Computed values

1. gas-phase dissociative electron attachment e⁻ + SiMe2(CF3) → SiMe(CF3) + CH3⁻: PBE0-D3(BJ)//ωB97X-D3(BJ) (remark: not checked against measurements) thermochemical reaction threshold ΔE(0 K) 2.94 eV
2. the gas-phase dissociative ionization e⁻ + TeHMe → TeMe + H⁺ + 2 e⁻: PBE0-D3(BJ)//ωB97X-D3(BJ) (remark: not checked against measurements) thermochemical reaction threshold ΔE(0 K) 16.26 eV
3. gas-phase dissociative ionization e⁻ + SnCl3(OMe) → SnCl3 + OCH3⁺ (rearranged) + 2 e⁻: ωB97M-V//ωB97X-D3(BJ) (remark: not checked against measurements) thermochemical reaction threshold ΔE(0 K) 10.18 eV
4. gas-phase ion-pair dissociation e⁻ + WCl5(NH2) → WCl4(NH2)⁺ + Cl⁻ + e⁻: ωB97M-V//ωB97X-D3(BJ) (remark: not checked against measurements) thermochemical reaction threshold ΔE(0 K) 6.64 eV
5. gas-phase ion-pair formation e⁻ + La(iPr-fmd)2 → La(iPr-fmd)⁺ (rearranged) + iPr-fmd⁻ + e⁻, iPr-fmd: N,N'-diisopropylformamidinato: ωB97M-V//ωB97X-D3(BJ) (remark: not checked against measurements) thermochemical reaction threshold ΔE(0 K) 7.30 eV
6. the gas-phase dissociative electron attachment e⁻ + CuCp2 → CuCp⁻ + Cp: r2SCAN-D4//ωB97X-D3(BJ) (remark: not checked against measurements; a structure keeps a stray imaginary mode) thermochemical reaction threshold ΔE(0 K) 1.39 eV
7. the gas-phase dissociative electron attachment e⁻ + In(NCO)2 → In(NCO)⁻ + NCO: B2GP-PLYP-D3(BJ)//ωB97X-D3(BJ) (remark: not checked against measurements) thermochemical reaction threshold ΔE(0 K) 1.17 eV
8. gas-phase ion-pair formation e⁻ + Hf(NHMe)(OMe)3 → Hf(NHMe)(OMe)2⁺ + OCH3⁻ + e⁻: PBE0-D3(BJ)//ωB97X-D3(BJ) (remark: not checked against measurements) thermochemical reaction threshold ΔE(0 K) 9.28 eV
9. gas-phase dissociative ionization e⁻ + MoCp(NH2)2 → Mo(NH2)2⁺ + Cp + 2 e⁻: PBE0-D3(BJ)//ωB97X-D3(BJ) (remark: not checked against measurements; a ground state's spin is unsure) thermochemical reaction threshold ΔE(0 K) 10.15 eV
10. gas-phase ion-pair dissociation e⁻ + PtOF → PtO⁺ + F⁻ + e⁻: PBE0-D3(BJ)//ωB97X-D3(BJ) (remark: not checked against measurements; a ground state's spin is unsure) thermochemical reaction threshold ΔE(0 K) 10.47 eV
11. the gas-phase dissociative ionization e⁻ + TaOF → TaF⁺ + O + 2 e⁻: ωB97M-V//ωB97X-D3(BJ) (remark: not checked against measurements; spin-contaminated) thermochemical reaction threshold ΔE(0 K) 15.41 eV
12. the gas-phase dissociative ionization e⁻ + HfBr(NMe2)2 → Hf(NMe2)2⁺ + Br + 2 e⁻: PBE0-D3(BJ)//ωB97X-D3(BJ) (remark: not checked against measurements) thermochemical reaction threshold ΔE(0 K) 10.27 eV
13. WOCl4⁻ formation through loss of neutral H2O in DEA to gaseous WOCl4(OH2): PBE0-D3(BJ)//ωB97X-D3(BJ) (remark: not checked against measurements) thermochemical reaction threshold ΔE(0 K) -3.00 eV
14. gas-phase electron–C2H5Cl collision process yielding the CH3CHCl⁺ fragment ion, a neutral H atom and 2 free electrons, parent molecule: chloroethane: B2GP-PLYP-D3(BJ)//ωB97X-D3(BJ) (remark: this method's mean absolute error is over its lab check's limit) thermochemical reaction threshold ΔE(0 K) 11.84 eV
15. gas-phase ion-pair dissociation e⁻ + CClBrI2 → CClBrI⁺ + I⁻ + e⁻: PBE0-D3(BJ)//ωB97X-D3(BJ) (remark: not checked against measurements) thermochemical reaction threshold ΔE(0 K) 6.32 eV
16. gas-phase ion-pair formation e⁻ + GeMeBr3 → GeBr3⁻ + CH3⁺ + e⁻: PBE0-D3(BJ)//ωB97X-D3(BJ) (remark: not checked against measurements) thermochemical reaction threshold ΔE(0 K) 9.33 eV
17. the gas-phase dissociative ionization e⁻ + Rh(Me-amd)2 → Rh(Me-amd)⁺ + Me-amd + 2 e⁻, Me-amd: N,N'-dimethylacetamidinato: ωB97M-V//ωB97X-D3(BJ) (remark: not checked against measurements) thermochemical reaction threshold ΔE(0 K) 10.15 eV
18. the gas-phase dissociative electron attachment e⁻ + SiF2(OEt) → SiF(OEt)⁻ + F: B2GP-PLYP-D3(BJ)//ωB97X-D3(BJ) (remark: not checked against measurements) thermochemical reaction threshold ΔE(0 K) 4.57 eV
19. the gas-phase dissociative ionization e⁻ + Sr(C5Me5)2 → Sr(C5Me5)⁺ + C5Me5 + 2 e⁻: r2SCAN-D4//ωB97X-D3(BJ) (remark: not checked against measurements) thermochemical reaction threshold ΔE(0 K) 7.74 eV
20. the gas-phase dissociative ionization e⁻ + SnMe3(dmp) → SnMe3⁺ + dmp + 2 e⁻, dmp: 3-dimethylaminopropyl: PBE0-D3(BJ)//ωB97X-D3(BJ) (remark: not checked against measurements) thermochemical reaction threshold ΔE(0 K) 9.09 eV
21. gas-phase DI process e⁻ + TiCl2(NH2)2 → 2e⁻ + TiCl2(NH2)⁺ + NH2: ωB97M-V//ωB97X-D3(BJ) (remark: not checked against measurements) thermochemical reaction threshold ΔE(0 K) 11.53 eV
22. NH2⁺ + CoF + 2e⁻ fragmentation channel of gas-phase CoF(NH2) under electron impact: CCSD(T)//ωB97X-D3(BJ) (remark: not checked against measurements; a ground state's spin is unsure) thermochemical reaction threshold ΔE(0 K) 14.83 eV
23. gas-phase electron–GaO2 collision process yielding the GaO⁺ fragment ion, a neutral O atom and 2 free electrons: PBE0-D3(BJ)//ωB97X-D3(BJ) (remark: not checked against measurements) thermochemical reaction threshold ΔE(0 K) 12.80 eV
24. the gas-phase ion-pair formation e⁻ + Ti(NHMe)4 → Ti(NHMe)3⁺ + NHMe⁻ + e⁻: PBE0-D3(BJ)//ωB97X-D3(BJ) (remark: not checked against measurements) thermochemical reaction threshold ΔE(0 K) 8.89 eV